DFT results

* Co2 Nb3 Ni1 Si3 (space group P3m1), +2% uniaxial deformation along [0001]: optB88-vdW DOS within ~0.2 eV of EF 0.395 states/eV per atom
* B1 Mo1 Nb1 (space group Cmcm): PET-OMat-S (machine-learned potential) frequency of the lowest Γ-point optical mode (negative values denote imaginary frequencies) 151.5 1/cm
* Mo1 N2 Ta1 (space group P-6m2): RPA@r2SCAN enthalpy of formation -0.73 eV/atom
* In1 O6 V2 (space group C2/m), +1.5% (001) biaxial strain: GGA-PBEsol total magnetic moment per atom 0.11 Bohr magnetons per atom